Simulation summary

Within HSE, the (11-20) facet of Ti4NiGaN2 (P-6m2) (7.4 Å film) (remark: doubtful: it includes the strain energy of another functional's geometry) is found to have a surface energy of 2.2 J/m2.

The (001) facet of HfNb2Mo8 (C2/m) (6.9 Å film) was studied in HSE, where its density of states within about 0.2 eV of the Fermi level equals 0.607 states/eV per atom.

Within r²SCAN, a neutral Ba vacancy defect (v(Ba)) (6-fold site) in Ba4MgAg2 (P6_3/mmc) (42-atom cell) is found to have a density of states within about 0.4 eV of the Fermi level of 0.958 states/eV per atom.

Within HISS, the (010) facet of Sc6Zn5Si (Cmmm) (7.0 Å film) (remark: doubtful: it includes the strain energy of another functional's geometry) is found to have a surface energy of 1.5 J/m2.

Within HSE, an As-for-O substitution (As(O)) (next to 2 Cu) in Ba2CuO3 (Immm) (1 in 15) (remark: doubtful: the cells may differ in a second way, such as a distortion that only some of them made, so their differences needn't come from the stated change) is found to have a substitution energy of 3.8 eV.

YNiO3 (Pnma) was studied in PET-OMat-S (machine-learned potential), where its volume equals 11 Å³/atom.

GaBiO4 (Cmmm) was studied in vdW-DF3-opt2, where its volume equals 12 Å³/atom.

Within HSE06+D3, a 2D form of ordered SnSe1.5Te0.5 (Pm) (1 layer) (remark: doubtful) is found to have an electron affinity of 5.4 eV.

Within rVV10, a sheet of Cu2MoSe4 (I-42m) (1 layer) is found to have a theoretical band gap of 0.9 eV.

Within r²SCAN, Sc6As2PSb3 (C2/m) is found to have a density of 5.012 g/cm³, a mean distance to the nearest neighbour of 2.764 Å, a lattice constant a of 6.872 Å, a lattice constant b of 11.89 Å, a lattice constant c of 6.999 Å and a β of the conventional cell of 109.1 °.

A Ge-for-Ga substitution (Ge(Ga)) in SrCaPdGa (C2) (1 in 7) was studied in HSE (remark: doubtful: it includes the strain energy of another functional's geometry), where its substitution energy equals -0.3 eV.

A Cd-for-Pt substitution (Cd(Pt)) in damiaoite (PtIn2) (12.5% Cd) was studied in LDA (VWN), where its density of states within about 0.4 eV of the Fermi level equals 0.421 states/eV per atom.

Within MACE-MPA-0 (machine-learned potential), LaCoB2 (Cc) is found to have a formation energy of -0.3 eV/atom.

Within HSE, CdHgZn2Te4 (I-4) is found to have a hole mass (harmonic mean over directions) of 0.189 m_e and an energy of mixing from HgZnTe2 and CdZnTe2 in the I-42d structure of 0.572 meV/atom.

Cs2Cd2Br5Cl (I4/mmm) was studied in PET-OMAD-S (machine-learned potential), where its transverse speed of sound in a polycrystal equals 1.697 km/s and its elastic Debye temperature equals 177.4 K.

Within r²SCAN, the (100) facet of BaScAu (P4/nmm) (12.0 Å film) is found to have a density of states within about 0.2 eV of the Fermi level of 1.347 states/eV per atom.

Within GGA-PBEsol, Rh2NiZn3 (P4/mmm) is found to have a density of states within about 0.4 eV of the Fermi level of 0.652 states/eV per atom.

Within GGA-PBEsol, TiMoN (I4_1md) is found to have a volume of 12 Å³/atom.

Within optB88-vdW, Ca3MgNb2N6 (P1) is found to have a hole mass (harmonic mean over directions) of 0.659 m_e and an energy of mixing from Ca2NbN3 and Mg2NbN3 in the C2/c structure of 21.47 meV/atom.

Within GGA-PBEsol, Sc5ZrIn4 (P4/mmm) is found to have a lowest optical phonon at the zone centre (negative if imaginary) of 51.94 cm⁻¹.

RuRh3 (P6_3/mmc) was studied in rev-vdW-DF2 (remark: doubtful: it includes the strain energy of another functional's geometry), where its formation energy equals 0.0 eV/atom.

Within r²SCAN, a neutral Ta vacancy defect (v(Ta)) (site 1 of 4) in Ta15Ru (Pm-3m) (32-atom cell) is found to have a density of states within about 0.4 eV of the Fermi level of 1.051 states/eV per atom.

Mg3Zn2Cd4Se9 (Cm) was studied in r²SCAN, where its volume equals 27 Å³/atom.

Within r²SCAN, a neutral Ir antisite on the Ti site (Ir(Ti)) in Ti2Ir2NiCuAl2 (P-4m2) (32-atom cell, from the pure elements) is found to have a formation energy of 1.8 eV.